Computed values

Formula  Space group  System  Functional  Result
In3Al2As2Sb3  Imm2  (100) surface, 8.9 Å film  DFT (PBE)  calculated energy band gap 0.73 eV
MnNiAl2  P4/mmm  (110) surface, 4.0 Å film  DFT-LDA  magnetization M 0.77 Bohr magnetons per atom